Simulation summary

According to PBEsol, Ba$_{2}$AgO$_{2}$F in R-3m has a single-crystal elastic constant C44 of 11.90 GPa, a Poisson's ratio (Hill) of 0.383, a polycrystalline longitudinal elastic wave velocity v$_{l}$ of 3.521 km s⁻¹, a polycrystalline transverse sound velocity of 1.536 km s⁻¹ and an elastic Debye temperature θ$_{D}$ of 184.2 K.

According to r2SCAN, Pd8Si2S in C2/m has a volume per atom of 14.6 Å3/atom.

At the HSE06 level, Ba2CdWO6 in I4/m, #87 shows a lattice constant a of 5.892 Å and a lattice parameter c of 8.424 Å.

According to HSE06, Ba3SrRu2O9 in P-3m1 has a highest spin magnetic moment among all atomic sites of 2.111 μB.

At the MACE-MPA-0 (machine-learned potential) level, a Li-on-Na substitution ($\mathrm{Li_{Na}}$) (site 2 of 2) in Na$_{2}$CaSnBr$_{6}$ in R3 (1 in 6) shows a substitutional energy of 0.19 eV.

According to r2SCAN, S substituting for N in In5N2As3 in Cm (1 in 6) has a lattice constant a of 6.924 Å, a cell length b of 20.50 Å, a lattice parameter c of 4.066 Å, a ⟨d⟩ from the doped site to its 4 NNs of 2.659 Å and a relative change in volume per atom of 4.374 %.

At the TASK level, KSnH in Ama2 shows a CBM effective mass of 0.55 m0.

According to LDA, the (100) ordered In$_{0.2}$Ga$_{0.8}$Sb surface in I-4 (19.6 Å film) has a calculated E$_{g}$ (direct) of 0.594 eV.

At the HSE06 level, a Sn-on-Sb substitution ($\mathrm{Sn_{Sb}}$) in La$_{2}$Au$_{4}$Ga$_{3}$Sb in P-4m2 (1 in 4) shows a D(E) averaged from about 0.4 eV below to about 0.4 eV above E$_{F}$ of 0.406 states/eV per atom.

At the PBEsol level, Zr$_{4}$PdPt$_{3}$Ge$_{4}$ in Pm shows a volume per atom of 16.8 Å3/atom.

At the PBE0-1/3 level, a neutral Sn-on-Ge antisite defect ($\mathrm{Sn_{Ge}}$) (site 1 of 5) in SnGe$_{11}$ in P31m (36-atom cell) shows a calculated widest band gap in the vicinity of the Fermi level of 1.547 eV and a calculated HOMO-LUMO energy gap ΔE$_{HL}$ of 1.547 eV.

At the PBEsol level, a neutral Pd-on-Si antisite defect ($\mathrm{Pd_{Si}}$) in BaPdSnSi$_{2}$ in I4mm (25-atom cell) shows a D(E) averaged from about 0.4 eV below to about 0.4 eV above E$_{F}$ of 0.375 states/eV per atom.

At the MS-PBEl level, FeIr2Pt in I-4m2 shows a D(E) averaged from about 0.2 eV below to about 0.2 eV above E$_{F}$ of 0.761 states/eV per atom, an average v$_{F}$ of 3.407 10⁵ m/s, a spin polarisation in the vicinity of the Fermi level of -14.48 % and a highest spin magnetic moment among all atomic sites of 3.123 μB.

According to PBEsol, the (100) LiFeCl$_{4}$ surface in I-4 (5.6 Å film) has an E$_{surf}$ of 0.08 J/m².

At the PET-MAD-S 1.6 (machine-learned potential) level, MgPb$_{2}$SnSe$_{4}$ in C2/m shows a bulk modulus B of 50 GPa.

At the HSE06 level, the (11-20) surface of Mn2ZnC in R-3m (7.0 Å film) (remark: doubtful) shows a work function Φ of 4.07 eV.